First-principles data

Al$_{3}$BiInP$_{3}$ [P3m1, #156], 3 GPa
functional: HSE06
remark: without LO-TO splitting
highest zone-center phonon frequency: 471 cm⁻¹

Be$_{2}$Se$_{3}$Te$_{2}$Zn$_{3}$ [R3m, #160]
functional: HSE06
volume: 22.9 Å³ per atom

CCo$_{2}$FeGa [P4/mmm, #123]
functional: r²SCAN+rVV10
net magnetic moment: 0.79 μB per atom

F$_{2}$OSe [Pca2$_{1}$, #29], 8 GPa
functional: PET-OMAD-S+D3(BJ) (machine-learned potential)
lowest optical phonon at the zone centre (negative if imaginary): 37.13 cm⁻¹

Mg2GaBiO6 [R3], -4.5% biaxial strain in the (10-10) plane, other dimensions held
functional: QSGW
computed smallest direct gap: 4.656 eV

Pb$_{4}$S$_{2}$SeTe [C2/m, #12]
functional: PET-MAD-S 1.6 (machine-learned potential)
transverse speed of sound in a polycrystal: 1.744 km/s
elastic Debye temperature: 187.6 K

Ti3MoGe2 [P-3m1]
functional: PBEsol
resistivity at 300 K: 66.9 μΩ cm

HfZrSnTe6 [P3m1]
functional: optPBE-vdW
formation energy: -0.60 eV per atom